First-principles data

With DFT (r2SCAN), we obtain for In7P2As2Sb3 in I-4m2 a unit-cell parameter a of 4.419 Å, a c lattice constant of 43.61 Å, a ρ of 5.385 g/cm3 and a mean NN distance of 2.674 Å.